r²SCAN run on Fe2 I1 Sc2 in P63/mmc, no. 194 finished: crystal density = 5.37 g cm⁻³, ΔE vs. competing phases = 199 meV atom⁻¹, atomisation energy per atom = 4.05 eV per atom, DOS(EF) = 0.31 per eV per atom
r²SCAN run on Cu1 Hg2 In1 S4 in Pmn21, no. 31 finished: mean atomic volume = 23.5 Å³/atom
r²SCAN run on TaMo7Ge4Si12 in I4/mmm finished: shear modulus = 170 GPa, elastic modulus = 400 GPa
r2SCAN+rVV10 run on Li3 O12 V4 in P-1, no. 2 finished: crystal density = 3.69 g cm⁻³, ΔE vs. competing phases = 76 meV atom⁻¹, atomisation energy per atom = 5.51 eV per atom
HSE run on Gd2 Ir1 O6 in P212121, no. 19 finished: calculated direct gap Eg^dir = 2.23 eV
RPBE run on Ta8Pt2C7 in P-3m1, (0001) surface (remark: on (0001), next to Pt) finished: DFT-RPBE H2O dissociation barrier starting from the gas-phase molecule = 1.24 eV, RPBE energy barrier for H2O dissociation from the molecularly adsorbed state = 1.32 eV, transition-state energy ETS for dissociative adsorption of H2O with the RPBE functional = 1.24 eV
r2SCAN+rVV10 run on B1 Cu1 S2 in Pna21, no. 33 finished: bulk elastic modulus = 125 GPa
a learned potential, on a structure that the potential relaxed and DFT didn't run on MgSiB3 in P-3m1 finished: MLIP-relaxed volume (no DFT relaxation) = 11.61 Å³/atom, MLFF formation energy E_form of the MLFF-optimised structure without DFT re-optimisation = 0.007 eV per atom, MLP-predicted formation energy with respect to competing phases for a structure relaxed by the MLP only, without DFT = 149 meV atom⁻¹
HSE run on Ca2GeSiN4 in I-4 finished: mean atomic volume = 12.5 Å³/atom
r2SCAN+rVV10 run on Li1 Sb1 Te2(0001) slab in R-3m, no. 166 finished: surface energy σ = 0.35 J/m^2
r²SCAN run on Ir3 Ni1 O6 in P2/m, no. 10 finished: largest local moment = 1.57 μB, saturation magnetisation μ_0M_s = 0.17 T, magnitude of the spin polarisation of the Fermi-level density of states = 50 %, energy change from FM to the most stable non-FM ordering = 12 meV per magnetic atom
r2SCAN+rVV10 run on CaCu2S2 in P-3m1 finished: ΔHf = -1.11 eV per atom